DFT results

According to DFT (LDA), the point defect Pb$_{\mathrm{Si}}^{0}$ in SnPb$_{2}$SiGe$_{4}$ (Amm2, no. 38) (supercell size: 32 atoms, reference: pure elements) (remark: doubtful: it includes the strain energy of another functional's geometry) has an energy of formation of -0.58 eV. According to DFT-PBEsol, the point defect V$_{\mathrm{Si}}^{0}$ in Ge$_{3}$Si (R3m, no. 160) (28-atom host supercell, Ge-rich regime) has an energy of formation of 2.65 eV.